| formula | symmetry | case | method | compression modulus [GPa] |
|---|---|---|---|---|
| NbNSe | R-3m, rhombohedral | - | r²SCAN+rVV10 | 64 |
| HoRh2 | Fd-3m, cubic | - | DFT-r2SCAN | 173 |
| FeRe2N3 | P4/mmm, tetragonal | nonmagnetic calculation | DFT-r2SCAN | 365 |
| Sb2B3N3Te2S | P321, trigonal | - | r²SCAN+rVV10 | 58 |
| C14 CeOs2 | - | - | DFT-r2SCAN | 218 |
| Hf2MoO5 | P-1 | - | DFT-r2SCAN | 149 |
| PbCuO2 | Imma, orthorhombic | - | DFT-r2SCAN | 96 |
| SrP | P-62m, hexagonal | - | r²SCAN+rVV10 | 50 |
| VSeS | P6_3mc, hexagonal | - | r²SCAN+rVV10 | 46 |
| Al7Te10 | R32, rhombohedral | - | r²SCAN+rVV10 | 24 |
| LiMnCrO4 | P3_121, trigonal | - | r²SCAN+U | 143 |
| h-YMO | P6_3cm, hexagonal | - | r²SCAN+U | 165 |
| TiNb4Te2Se6 | P6_3/mmc, hexagonal | - | DFT-PBEsol | 81 |
| Zr8CoPd8Pb7Bi | R3m, rhombohedral | - | DFT-r2SCAN | 118 |
| MgAl2Te4 | I-4, tetragonal | - | r²SCAN+rVV10 | 32 |
| Th2GaP | Cmcm, orthorhombic | - | DFT-r2SCAN | 96 |